First-principles data

formula  space group  system  functional  remark  result
corundum (Al₂O₃)  -  Re_{Al} center, net magnetization 1 μB (q = +3), 2 μB (q = +2)  r2SCAN  this method missed its lab check  transition level above valence band (+3/+2) 0.59 eV; transition level below conduction band (+3/+2) 6.56 eV
ordered Mg₀.₇₅Cd₀.₂₅Te  P4̄3m  As_{Mg} center, atomically ordered alloy  r²SCAN+rVV10 with HSE06 band edges  spin-orbit coupling matters here, and is left out; a charge may not be stable; the host's gap may be too narrow  transition level above valence band (-1/-2) 2.69 eV; transition level below conduction band (-1/-2) 0.06 eV
ferroelectric orthorhombic ZrO₂  -  Er_{Zr} center  HSE06  the host's gap may be too narrow; not checked against measurements; 4f levels left out  transition level above valence band (+1/-1) 0.85 eV
α-quartz SiO₂  P3₂21  P_{Si}-Oᵢ complex, spin magnetic moments of 1 and 0 μB in charge states 0 and -1, respectively, metastable in charge state -1  HSE06  -  transition level above valence band (0/-1) 3.77 eV; transition level below conduction band (0/-1) 4.05 eV
sphalerite (ZnS)  -  Ruᵢ center  HSE06  a lower state may be missing; less sure for a partly filled d or f shell; the host's gap may be too narrow; this method missed its lab check  transition level above valence band (+2/+1) 1.30 eV; transition level below conduction band (+2/+1) 2.08 eV; transition level above valence band (+1/0) 2.19 eV; transition level below conduction band (+1/0) 1.19 eV
galena (PbS)  Fm-3m  interstitial B  HSE06 + a hydrogenic model with r²SCAN's band mass  a lower state may be missing; spin-orbit coupling matters here, and is left out; this method missed its lab check  transition level above valence band (+1/0) 0.80 eV; transition level below conduction band (+1/0) 0.00 eV
monoclinic HfO₂  -  Ba_{Hf}-F_{O} complex, 3-fold Hf-coordinated O site, mean distance 2.08 Å, total magnetic moment 1 μB for q = -2 and 0 μB for q = -3  r2SCAN  it has rearranged away from the named sites; one charge is never the lowest (negative U); one charge would lose its carrier to a band; this method missed its lab check  transition level above valence band (-2/-3) 4.70 eV; transition level below conduction band (-2/-3) -0.11 eV
ordered In₀.₅Al₀.₅P  P4̄m2  Ru_{Al} center  DD-RSH-CAM  less sure for a partly filled d or f shell  transition level above valence band (+1/0) 0.78 eV; transition level below conduction band (+1/0) 1.59 eV; transition level above valence band (0/-1) 1.32 eV; transition level below conduction band (0/-1) 1.05 eV